Calculated properties

DFT-HSE06 predicts that a neutral missing C atom (V_{C}) (next to 5 Hf and 1 Zr) in tetragonal HfZrCN [P4mm, No. 99] (48 atoms/cell) has a N(E) within ~0.4 eV of E_F of 0.211 states/eV per atom.
DFT-PBEsol gives orthorhombic ScCuSnSe2Te [Cmcm, No. 63] a N(E) within ~0.4 eV of E_F of 0.138 states/eV per atom.
TM predicts that tetragonal Hf2AlGe4 [P-4m2, No. 115] has a N(E) within ~0.4 eV of E_F of 0.269 states/eV per atom.
DFT-PBEsol gives hexagonal Nb4B7C [P-6m2, No. 187] a N(E) within ~0.4 eV of E_F of 0.195 states/eV per atom, a modulus of rigidity (Hill average) of 207.6 GPa, a VRH Young's modulus of 502.3 GPa, a maximum zone-centre phonon frequency ω_max of the modelled cell of 909.7 cm⁻¹, a Voigt-Reuss-Hill Poisson ratio ν_VRH of 0.210 and a longitudinal sound speed in the polycrystalline material of 9.208 km/s.
r2SCAN-L gives an As atom occupying a Ge lattice site (As_{Ge}) (4-fold site) in tetragonal Ca2Ir4InGe3 [P-4m2, No. 115] (x_As = 16.7%) a N(E) within ~0.4 eV of E_F of 0.440 states/eV per atom.
optB88-vdW predicts that a neutral missing Ta atom (V_{Ta}) (next to 3 C and 3 N) in trigonal Ta2CN [P-3m1, No. 164] (32 atoms/cell) has a N(E) within ~0.4 eV of E_F of 0.436 states/eV per atom.
r2SCAN+SOC predicts that a K atom occupying a Sr lattice site (K_{Sr}) in tetragonal Sr2IrAuC [P4/mmm, No. 123] (on 1 of 12 sublattice sites) has a N(E) within ~0.4 eV of E_F of 0.313 states/eV per atom.
DFT-HSE06 gives a neutral missing Ru atom (V_{Ru}) in hexagonal MgRuAs [P-62m, No. 189] (54 atoms/cell) a N(E) within ~0.4 eV of E_F of 0.357 states/eV per atom.